Simulation summary

We ran scalar-relativistic CCSD(T) on an isolated pair of neutral Xe and Ir atoms (lowest electronic state found, relative to the separate atoms) (remark: not checked against measurements; lacks spin-orbit coupling, which matters here) and found that its V(r = 2 Å) is 3.592 eV, its V(r = 2.2 Å) is 1.050 eV, its V(r = 2.4 Å) is 0.299 eV, its V(r = 2.6 Å) is 0.325 eV and its V(r = 2.8 Å) is 0.133 eV.
When one Al atom on free-standing monolayer 1H-MoSe2 with two neighbouring empty Se columns is calculated with RPBE on r2SCAN+rVV10 geometries (remark: the same calculation in r2SCAN+rVV10 missed its lab check), the E_sheet + E_free atom − E_sheet+atom at the most stable site is 3.06 eV, the energy at the top of the pass-through barrier, relative to the atom far from the sheet is -2.86 eV, the energy change from an adatom on the pristine sheet to the most stable site is -2.28 eV and the energy relative to an adatom on the pristine sheet at the transition state for passing through is -2.08 eV.
We ran transition-state theory on rev-vdW-DF2 on r2SCAN+rVV10 geometries on one Cl2 molecule in Si27C18O45H54 supercell representing low-k OSG (SiCOH) with 2 terminal methyls per 3 Si (remark: not checked against measurements; the glass is a bond-switching model; for the intact gas, which may also react with the glass; uncertain by an order of magnitude or more; a real film may be far more permeable; in some cells a lower path may be missing, or the top is approximate, as no saddle converged, or what the saddle joins is unconfirmed) and found that its log₁₀[P/(mol m⁻¹ s⁻¹ Pa⁻¹)] for the dilute gas at 200 °C, 5-cell median is -20.5 and its log₁₀[P/(mol m⁻¹ s⁻¹ Pa⁻¹)] for the dilute gas at 400 °C, 5-cell median is -19.0.
We ran harmonic transition-state theory on r2SCAN+rVV10//rev-vdW-DF2 on the reaction Ru(CH2CHCHCH2)(PhEt)* → Ru(CH2CHCHCH)(PhEt)* + H* on Ru(0001) precovered with 7.5 NH per nm² (1.59 nm² cell, PhEt: ethylbenzene) (remark: the same calculation in rev-vdW-DF2 missed its lab check on clean surfaces' barriers; may be too fast, as any rise to the separated fragments isn't counted) and found that its base-10 logarithm of the forward reaction rate constant in s⁻¹ at 200 °C is 8.0, its base-10 logarithm of the forward reaction rate constant in s⁻¹ at 300 °C is 9.0, its base-10 logarithm of the forward reaction rate constant in s⁻¹ at 400 °C is 9.8 and its log10 of the unblocked reaction probability per gas-surface encounter at 300 °C (no blocking by the layer) is 0.0.
When the gas-phase ion-pair formation e⁻ + Fe(CO)4(SMe2) → Fe(CO)4⁻ + Me2S⁺ + e⁻ is calculated with B2GP-PLYP-D3(BJ)//ωB97X-D3(BJ) (remark: not checked against measurements; the double hybrid and the other functionals disagree; spin-contaminated), the Eth (thermochemical, 0 K) is 9.27 eV.
We ran r2SCAN-D4//ωB97X-D3(BJ) on the metathesis reaction Pt(CH3)2(CO)2 + AlCl3 → Pt(CH3)Cl(CO)2 + Al(CH3)Cl2 in the gas phase (remark: not checked against measurements; the saddle lies below the separated products) and found that its enthalpic barrier at 298 K from infinitely separated reactants along the singlet reaction path is 4.9 kJ/mol.
We ran RPBE//r2SCAN+rVV10 on the reaction O-H* + (O)2AlCl* → (O)3Al* + HCl (later ligand exchange; following O-H* + AlCl3 → O-AlCl2* + HCl and then O-H* + O-AlCl2* → (O)2AlCl* + HCl; the grafted Al is bonded to two O and one OH of the surface) on amorphous SiO2 with 4.1 OH per nm² (1.45 nm² cell) (remark: not checked against measurements; one patch of a glass that a learned potential made) and found that its ΔE_rxn (separated products) is 1.18 eV, its ΔEr at the best site identified, products at infinite separation is 1.09 eV, its ΔE(ads. products), pre-desorption reaction energy is 0.98 eV and its desorption energy of the gas-phase product is 0.20 eV.
We ran PBE0-D3(BJ)//ωB97X-D3(BJ) on the gas-phase dissociative ionization e⁻ + OEt → MeCHO⁺ + H + 2 e⁻ (parent molecule: ethoxyl radical) (remark: not checked against measurements; a structure keeps a stray imaginary mode) and found that its Eth (thermochemical, 0 K) is 10.77 eV.
We ran HSE on F at an interstitial site (F_i) in monoclinic HfO2 (remark: a lower state may be missing; this method missed its lab check) and found that its lowest stable net charge is -1 e.
We ran r2SCAN-D4/SMD//B3LYP-D4 on the aqueous cleavage of the Si-N bond of Si(OH)3-NHSi(OH)3 (a cluster model of silicon nitride) by F⁻ (3 further explicit waters, etchant at 1 mol/L, associative path) (remark: this method missed its lab check; ωB97M-V's Si-N barriers are far below those from measured etch rates) and found that its maximum Gibbs energy rise from the reactants or any minimum to a later transition state at 25 °C is 36.9 kJ/mol and its decadic logarithm of the Eyring–Polanyi rate per bond in s⁻¹ at 25 °C with etchant at 1 mol dm⁻³ is 6.3.
When gas-phase negative ion formation via e⁻ + ZrI2 → ZrI + I⁻ is calculated with PBE0-D3(BJ)//ωB97X-D3(BJ) (remark: not checked against measurements; a ground state's spin is unsure), the Eth (thermochemical, 0 K) is 0.87 eV.
We ran r2SCAN-D4//ωB97X-D3(BJ) on gaseous CF3CH2I (name: 1,1,1-trifluoro-2-iodoethane) (remark: not checked against measurements) and found that its EA_ad is 1.35 eV and its vertical detachment energy (VDE) of the anion is 2.79 eV.
We ran PBEsol on HSE06 geometries on a defect pair of a missing In atom and a Si atom occupying a Ga lattice site (v_In–Si_Ga) in InGaZnO4 in P2/m (Ga and Zn ordered in rows, charge -1, spin 1/2, on the In site with 6 O at a mean 2.19 Å, about C1 symmetry, nucleus: Si with 4 O at 1.62 to 1.68 Å, part of the defect, 3.82 Å from the atom with the most spin) (remark: the isotropic part lacks core polarization) and found that its ²⁹Si isotropic hyperfine coupling constant is 0.33 MHz and its b(²⁹Si) (A∥ = a + 2b) is -0.17 MHz.
When the reaction Ti(N(CH3)2)2Cl2* → Ti(N(CH3)2)Cl2* + N(CH3)2* on Al-terminated γ-TiAl(110) is calculated with rev-vdW-DF2 (remark: this method missed its lab check), the forward barrier Ea,fwd, referenced to the adsorbed reactant is 0.67 eV and the transition-state level on the energy profile, with the gas-phase reactant as zero is -1.66 eV.
When an ordered alloy with Ge on 1 of 2 Si sites in Si in Fd-3m (neutral SiGe cell of symmetry F-43m, in tension along [111], other stresses relaxed) is calculated with GGA-PBEsol, the tensile Cauchy stress σ at a strain of 15% is 16.4 GPa, the tensile Cauchy stress σ at a strain of 17.5% is 16.9 GPa, the tensile Cauchy stress σ at a strain of 20% is 16.9 GPa and the tensile Cauchy stress σ at a strain of 22.5% is 16.3 GPa.
We ran harmonic transition-state theory on optB88-vdW//rev-vdW-DF2 on hydrogen transfer from adsorbed SiH2N(C(CH3)(NCH3))(CH3) to the Ni(111) surface leaving adsorbed SiHN(C(CH3)(NCH3))(CH3) (remark: the same calculation in rev-vdW-DF2 missed its lab check on barriers) and found that its base-10 logarithm of the forward reaction rate constant in s⁻¹ at 200 °C is 11.7, its base-10 logarithm of the forward reaction rate constant in s⁻¹ at 300 °C is 11.8, its base-10 logarithm of the forward reaction rate constant in s⁻¹ at 400 °C is 11.9 and its log10 of the site-normalized backward rate constant in s⁻¹ at unit coverages, 300 °C is 9.4.
We ran ωB97X-D3(BJ) on gaseous BMe2(OCH2CF3) (name: dimethyl(2,2,2-trifluoroethoxy)borane) and found that its zero-point energy EZP is 3.456 eV.
We ran ωB97M-V//r2SCAN+rVV10 on the reaction Mn(acac)* + Cl* → Mn vacancy + MnCl(acac)(g) at a top Mn atom (originally bonded to 5 Cl) on MnCl2(10-14) (1.58 nm² cell) (remark: not checked against measurements) and found that its E_des(etch product) is 2.76 eV.
We ran B2GP-PLYP-D3(BJ)//ωB97X-D3(BJ) on the gas-phase dissociative electron attachment e⁻ + GeFBr2 → GeFBr⁻ + Br (remark: not checked against measurements) and found that its Eth (thermochemical, 0 K) is 0.12 eV.
When the reaction O-[C4H12NSi]* + MoO2Br2 → O-MoOBr2(O[C4H12NSi])* at a full inhibitor layer of bis(dimethylamino)dimethylsilane (bound by SiMe2(NMe2)2 + H* → SiC4H12N* + C2H7N; 1.8 per nm²) on amorphous Al2O3 surface with an OH density of 7.2 nm⁻² (1.11 nm² slab cell, gas phase at 10 Pa) is calculated with transition-state theory on rev-vdW-DF2//r2SCAN+rVV10 (remark: not checked against measurements; from a constrained structure, not a true saddle; one patch of a glass that a learned potential made; the slab has a lower form; with estimated vibrations), the log10[k(400 °C)/s⁻¹] for the adsorbed precursor state reacting is -4.4.
When one W atom on a free-standing octahedral (1T) HfSe2 monolayer missing one Se atom from the upper face and a nearest Se atom from the lower face is calculated with rev-vdW-DF2 on r2SCAN+rVV10 geometries (remark: the same calculation in r2SCAN+rVV10 missed its lab check; may not be converged; includes a lasting relaxation of the sheet; the empty opening is metastable), the energy at the top of the pass-through barrier, relative to the atom far from the sheet is -4.59 eV and the energy relative to an adatom on the pristine sheet at the transition state for passing through is 0.33 eV.
We ran LAK ΔSCF on r2SCAN geometries on a Ti atom (bonded to 5 N at 2.05 to 2.16 Å; 2.2 Å from the defect's centre; 4.3 Å into the electrode from the electrode's outer plane) at an N vacancy (4.3 Å into the electrode from the electrode's outer plane) in a stack of amorphous Al2O3 film with TiN(001) top and bottom electrodes and 5.2 × 10¹⁴ cm⁻² of extra oxygen (remark: atoms' shifts narrowly missed their lab check; one small model of the interface; the stack has a lower, rebuilt form) and found that its Ti 2p binding energy shift with respect to the same atom without the defect is -0.30 eV.
When H_i point defect near the interface of a-HfO2 on a-InGa3Zn2O8 (d = 3.4 Å from interface 2 into a-HfO2, bonding: 1 O (q = +1), 2 Hf (q = -1)) is calculated with r²SCAN (remark: one site in one model; the same calculation in HSE06 missed its lab check), the disproportionation energy U_eff for 2 D^q → D^(q+1) + D^(q−1), q = 0 is -3.00 eV.
We ran PBE0-D3(BJ)//ωB97X-D3(BJ) on gaseous RhClBr⁻ (triplet, anion of: bromochlororhodium) (remark: the singlet is spin-contaminated, so the true gap is probably about twice this) and found that its singlet–triplet splitting ΔEST (singlet minus triplet, no ZPE) is 0.40 eV.
When Pt at an interstitial site (Pt_i) in α-Si3N4 is calculated with r2SCAN with HSE06 band edges (remark: a lower state may be missing; spin-orbit coupling matters here, and is left out; less sure for a partly filled d or f shell; an unsure finite-size correction; the host's gap may be too narrow), the (2+/+) double donor level above the valence band is 1.19 eV and the (2+/+) double donor level below the conduction band is 4.95 eV.
When the gas-phase reaction BiF3 + H2O → BiF2(OH) + HF is calculated with ωB97M-V//PBE0-D3(BJ) (remark: not checked against measurements; the saddle lies below the separated products; the barrier from the reactants' complex may be much higher), the enthalpy of activation, ΔH‡, at T = 298 K for a single step, with separated reactants as the zero of enthalpy is 5.5 kJ/mol, the one-step free-energy barrier at T = 298 K and p = 1 bar, measured from the isolated reactants is 48 kJ/mol, the one-step free-energy barrier at T = 500 K and p = 1 bar, measured from the isolated reactants is 78 kJ/mol and the one-step free-energy barrier at T = 700 K and p = 1 bar, measured from the isolated reactants is 108 kJ/mol.
We ran ωB97M-V//ωB97X-D3(BJ) on the reaction GeCl2I(g) + e⁻ → GeClI⁻(g) + Cl(g) (remark: not checked against measurements) and found that its Eth (thermochemical, 0 K) is 0.38 eV.
We ran binary-encounter-Bethe (BEB) theory on Hartree-Fock orbitals with an ωB97M-V threshold on gaseous SiMe2(NH2) (name: amidodimethylsilicon) (remark: not checked against measurements) and found that its total electron-impact ionization cross section at the peak is 12.0 Å² and its electron energy at the ionization cross section maximum is 70 eV.
When Cu(H2PO4)(H2O)5+ + H2PO4- = Cu(H2PO4)2(H2O)4 + H2O (aqueous) (ligand, in any protonation state: phosphate) is calculated with ωB97M-V/C-PCM//B3LYP-D4 with no outer waters (remark: the same calculation in ωB97M-V/SMD missed its lab check), the log K for binding at 25 °C is 11.4.
We ran RPBE//r2SCAN+rVV10 on the reaction HfCl* + F* + SiCl4(g) → HfCl2* + SiFCl3(g) at a top Hf atom (originally bonded to 6 F) on HfOF2 (amorphous) (surface unit cell of 1.39 nm²) (remark: not checked against measurements; one site of one small amorphous model) and found that its energy of reaction for ligand uptake is 0.23 eV.
When the reaction GaI3(g) + e⁻ → GaI2⁻(g) + I(g) is calculated with B2GP-PLYP-D3(BJ)//ωB97X-D3(BJ) (remark: not checked against measurements), the Eth (thermochemical, 0 K) is -0.27 eV.
When the aqueous hydrolysis of the Si-N bond of Si(OSiH3)2(OH)-NHSiH3 (SiON cluster model) assisted by H3PO4 (3 additional explicit H₂O, etchant at 1 mol L⁻¹, associative reaction path) is calculated with PBE0-D3(BJ)/SMD//B3LYP-D4 (remark: this method missed its lab check; in ωB97M-V/SMD it lies below a neighboring minimum, so is no barrier from that side), the ΔG of TS2 vs. separated reactants (H transfer, 25 °C) is 33.0 kJ/mol and the TS3 free energy vs. free reactants (Si-N bond rupture, 25 °C) is 31.5 kJ/mol.